First-principles data

formula	system	theory	remark	result
(010) 180° domain wall in orthorhombic Pca21 HfO₂	tetragonal displacement pattern conserved, zero shift between polar layers, (εa, εb) = (0%, -1.5%) perpendicular to P	r²SCAN	not checked against measurements	domain wall formation energy (DWE) 430.3 mJ/m²; wall-migration barrier for the entire wall advancing one step, each O staying in its own cation tetrahedron 92.5 mJ/m²; cross-wall polarization change (O staying in its cation tetrahedron) 109.1 μC/cm²
(010) 180° domain wall in orthorhombic Pca21 Hf₀.₅Zr₀.₅O₂	with the tetragonal pattern reversed and the polar layers shifted by half a cell, cations ordered in planes that alternate along c, at +2% biaxial strain across the polar axis	r²SCAN	not checked against measurements; the cell's two walls differ	domain wall formation energy (DWE) 333.8 mJ/m²; wall-migration barrier for the entire wall advancing one step, each O staying in its own cation tetrahedron 167.6 mJ/m²
the 180° domain wall on (010) in polar orthorhombic (Pca21) Hf0.375Zr0.625O2	with the tetragonal pattern reversed and the polar layers in register, which is locally Pbca, one random arrangement of 168 sites	PBEsol on r2SCAN+rVV10 geometries	not checked against measurements	domain wall formation energy (DWE) -19 mJ/m²; mean barrier for the wall to move one step, held flat (with oxygen crossing the cation plane) 228 mJ/m²
the 180° domain wall on (11-20) in wurtzite ZnO	the armchair inversion boundary, at -3% biaxial strain across the polar axis	r²SCAN	not checked against measurements	domain wall formation energy (DWE) 234.4 mJ/m²; domain-wall migration barrier per unit area 194.4 mJ/m²; ΔP across the domain wall 196.0 μC/cm²
(10-10)-plane 180° domain wall of wz-GaN	zigzag inversion domain boundary of IDB* type, (0001) biaxial strain of +2%	r2SCAN+rVV10	not checked against measurements	domain wall formation energy (DWE) 303.7 mJ/m²; domain-wall migration barrier per unit area 476.7 mJ/m²; Ec for barrierless motion of the whole domain wall (0 K) 25 MV/cm; ΔP across the domain wall 253.5 μC/cm²
(100) 180° domain wall in orthorhombic Pca21 ZrO₂	tetragonal displacement pattern conserved, zero shift between polar layers, (εa, εb) = (0%, +3%) perpendicular to P	LDA on r2SCAN+rVV10 geometries	not checked against measurements	domain wall formation energy (DWE) 170.1 mJ/m²; wall-migration barrier for the entire wall advancing one step, each O staying in its own cation tetrahedron 87.8 mJ/m²
(21-30)-plane 180° domain wall of wz-Al₀.₄₁₇Ga₀.₅₈₃N	kinked IDB*, kink spacing 2½ cells, migrating by kink motion, single random configuration of 216 sites	PBEsol on r2SCAN+rVV10 geometries	not checked against measurements	domain wall formation energy (DWE) 345 mJ/m²
the 180° domain wall on (31-40) in wurtzite AlN	an IDB* with a kink every 3½ cells, whose step moves those kinks, at -3% biaxial strain across the polar axis	GGA-PBEsol	not checked against measurements	domain wall formation energy (DWE) 324.7 mJ/m²; domain-wall migration barrier per unit area 187.1 mJ/m²; ΔP across the domain wall 297.9 μC/cm²
(11-20)-plane 180° domain wall of wz-Al₀.₉₁₇Mg₀.₀₄₂Ti₀.₀₄₂N	{11-20} inversion domain boundary, 240 sites, one random draw of the alloy disorder	r2SCAN on r2SCAN+rVV10 geometries	not checked against measurements	domain wall formation energy (DWE) 265 mJ/m²; average domain wall migration barrier per unit area for a one-step advance of a flat wall 289 mJ/m²
(11-20)-plane 180° domain wall of wz-Al₀.₉₅₈La₀.₀₄₂N	{11-20} inversion domain boundary, 240 sites, one random draw of the alloy disorder	LDA on r2SCAN+rVV10 geometries	not checked against measurements	domain wall formation energy (DWE) 277 mJ/m²; average domain wall migration barrier per unit area for a one-step advance of a flat wall 275 mJ/m²
the 180° domain wall on (10-10) in wurtzite Al0.750Sc0.250N	the zigzag inversion boundary IDB*, one random arrangement of 216 sites	PBEsol on r2SCAN+rVV10 geometries	not checked against measurements	domain wall formation energy (DWE) 157 mJ/m²; average domain wall migration barrier per unit area for a one-step advance of a flat wall 347 mJ/m²
(10-10)-plane 180° domain wall of wz-ZnS	zigzag inversion domain boundary of IDB* type, (0001) biaxial strain of +4%	LDA on r2SCAN+rVV10 geometries	not checked against measurements	domain wall formation energy (DWE) 125.7 mJ/m²; domain-wall migration barrier per unit area 208.9 mJ/m²
(10-10)-plane 180° domain wall of wz-AlP	zigzag inversion domain boundary of IDB* type, (0001) biaxial strain of +3%	LDA on r2SCAN+rVV10 geometries	not checked against measurements	domain wall formation energy (DWE) 164.6 mJ/m²; domain-wall migration barrier per unit area 358.4 mJ/m²
(110) 180° domain wall in orthorhombic Pca21 Hf₀.₇₅Zr₀.₂₅O₂	a twin that exchanges a and b, by the operation (b,a,-c), cations ordered with one Zr in each 12-atom cell	LDA on r2SCAN+rVV10 geometries	not checked against measurements	domain wall formation energy (DWE) 546.2 mJ/m²; wall-migration barrier for the entire wall advancing one step, each O staying in its own cation tetrahedron 71.5 mJ/m²
(21-30)-plane 180° domain wall of wz-Al₀.₉₁₇B₀.₀₈₃N	kinked IDB*, kink spacing 2½ cells, migrating by kink motion, single random configuration of 216 sites	LDA on r2SCAN+rVV10 geometries	not checked against measurements	domain wall formation energy (DWE) 301 mJ/m²
the 180° domain wall on (21-30) in wurtzite InN	an IDB* with a kink every 2½ cells, whose step moves those kinks, at -2% biaxial strain across the polar axis	r²SCAN	not checked against measurements; one structure has almost no gap	domain wall formation energy (DWE) 264.6 mJ/m²; domain-wall migration barrier per unit area 168.4 mJ/m²
(11-20)-plane 180° domain wall of wz-Al₀.₅₄₂Sc₀.₄₅₈N	{11-20} inversion domain boundary, 240 sites, one random draw of the alloy disorder	LDA on r2SCAN+rVV10 geometries	not checked against measurements	domain wall formation energy (DWE) 157 mJ/m²; average domain wall migration barrier per unit area for a one-step advance of a flat wall 106 mJ/m²
(10-10)-plane 180° domain wall of wz-Al₀.₅₈₃In₀.₄₁₇N	zigzag inversion domain boundary (IDB*), single random configuration of 216 sites	PBEsol on r2SCAN+rVV10 geometries	not checked against measurements	domain wall formation energy (DWE) 243 mJ/m²
(21-30)-plane 180° domain wall of wz-BN	IDB* inversion domain boundary, kinks every 2½ unit cells, wall step by motion of these kinks, biaxial strain of -4% normal to the c axis	LDA on r2SCAN+rVV10 geometries	not checked against measurements	domain wall formation energy (DWE) 1172.9 mJ/m²; domain-wall migration barrier per unit area 732.0 mJ/m²
(11-20)-plane 180° domain wall of wz-Al₀.₉₁₇Ga₀.₀₈₃N	{11-20} inversion domain boundary, 240 sites, one random draw of the alloy disorder	LDA on r2SCAN+rVV10 geometries	not checked against measurements	domain wall formation energy (DWE) 316 mJ/m²; average domain wall migration barrier per unit area for a one-step advance of a flat wall 304 mJ/m²
the 180° domain wall on (11-20) in wurtzite Al0.917Sc0.042B0.042N	the armchair inversion boundary, one random arrangement of 240 sites	HSE06 on r2SCAN+rVV10 geometries	not checked against measurements	domain wall formation energy (DWE) 272 mJ/m²; average domain wall migration barrier per unit area for a one-step advance of a flat wall 272 mJ/m²
(21-30)-plane 180° domain wall of wz-Ga₀.₆₈₅Sc₀.₃₁₅N	kinked IDB*, kink spacing 2½ cells, migrating by kink motion, single random configuration of 216 sites	r2SCAN on r2SCAN+rVV10 geometries	not checked against measurements	domain wall formation energy (DWE) 245 mJ/m²
(11-20)-plane 180° domain wall of wz-Al₀.₈₃₃Sc₀.₀₈₃Ga₀.₀₈₃N	{11-20} inversion domain boundary, 240 sites, one random draw of the alloy disorder	LDA on r2SCAN+rVV10 geometries	not checked against measurements	domain wall formation energy (DWE) 285 mJ/m²; average domain wall migration barrier per unit area for a one-step advance of a flat wall 281 mJ/m²
180° (110) domain wall of tetragonal PbTiO₃	out-of-plane-polarized, biaxial in-plane strain ε∥ = -1%	LDA on r2SCAN+rVV10 geometries	not checked against measurements	domain wall formation energy (DWE) 227.6 mJ/m²